Formula, Case, Functional, Remark, Result
"slab model of the orthorhombic Pca21 ZrO2 (100) surface (free-standing, 6 cation layers)", "biaxially strained by -1.5%, bare surfaces, polar axis [001]", one-shot HSE06 on r2SCAN+rVV10 orbitals and geometries, this method missed its lab check; the k-mesh can miss a band edge, IE from the bulk valence band edge (two-face mean) 8.64 eV
"slab model of the orthorhombic Pca21 Hf0.5Zr0.5O2 (111) surface (free-standing, 5 cation layers)", "polar axis c, Hf and Zr in alternate planes, with 1 × (O replaced by N on the positive face and H⁺ added on the negative face) per 45 Å² cell", one-shot HSE06 on r2SCAN+rVV10 orbitals and geometries, not checked against measurements; sensitive to the arrangement of H; the k-mesh can miss a band edge, surface ionization energy at the positive end of the polarization 7.25 eV; IE of the P⁻ face 6.54 eV; χ (P⁺ surface) 2.13 eV; electron affinity (EA) on the face with negative polarisation charge 1.41 eV; computed bandgap (counting any surface states) 5.13 eV